[r2SCAN+rVV10//rev-vdW-DF2] reaction CH2CCH* → CH2C* + CH* on Si/Ti-terminated C54-TiSi2(131) (axes a < b < c) (remark: the same calculation in rev-vdW-DF2 missed its lab check; a much lower path may exist): intrinsic activation energy of the surface step, from the adsorbed reactant = 1.25 eV
[r2SCAN-D4//ωB97X-D3(BJ)] gas-phase dissociation TiCpH → TiCp + H (remark: not checked against measurements; a ground state's spin is unsure): bond dissociation energy at 0 K = 3.08 eV
[scalar-relativistic LDA] isolated neutral Zn–Sn diatomic system, zero of energy at infinitely separated atoms, lowest electronic state obtained (remark: not checked against measurements): two-body interaction energy at 2.2 Å separation = -0.698 eV, two-body interaction energy at 2.4 Å separation = -1.099 eV
[r2SCAN on HSE06 geometries] HfZrO4 [Pc], Cu on Hf's site, polar orthorhombic phase, Hf and Zr in alternate (001) planes, charge +2, spin 3/2, about C1 symmetry, nucleus: Cu with 4 O at 1.80 to 1.87 Å, part of the defect, 2.78 Å from the atom with the most spin (remark: transition-metal guests' couplings missed their lab check; a lower, rearranged state exists): ⁶³Cu isotropic hyperfine constant = -4.86 MHz, ⁶³Cu anisotropic hyperfine constant b (A∥ = a + 2b) = 1.74 MHz